DFT results

second transition state in the aqueous cleavage of the Ge-O bond of GeF3-OSiH3 (a cluster model of SiGe's oxide) by acid hydrolysis with H3O⁺, 3 further explicit waters, etchant at 1 mol/L, associative path; at this point: Ge-O forms by ωB97M-V/SMD//B3LYP-D4 → Ge-O Wiberg bond order (bond to the leaving group) 0.74, intrinsic atomic orbital charge on the central Ge 1.89 e, intrinsic atomic orbital charge on the leaving O -0.97 e, Ge-O Wiberg bond order (forming bond) 0.03
Nb(110) with a terrace F coverage of 0.8 nm⁻², etch step *NbF3 + *F → NbF4(g) (the Nb is an adatom, and takes F from the terrace), surface unit cell of 1.23 nm² by transition-state theory on RPBE//r2SCAN+rVV10 (remark: not checked against measurements; a higher saddle may lie on the way; the products lie above the transition state) → log10 of the rate constant of crossing the barrier in s⁻¹ (25 °C) 8.2, log10 of the rate constant of crossing the barrier in s⁻¹ (250 °C) 10.3